Crystal & Symmetry & Theory & Remark & Formation energy referenced to the C222 phases of HfTi$_2$GeO$_8$ and HfTi$_2$SiO$_8$ [meV atom⁻¹] \\
\hline
Hf2Ti4SiGeO16 & I222 & RPBE & doubtful: it includes the strain energy of another functional's geometry & -0.438 \\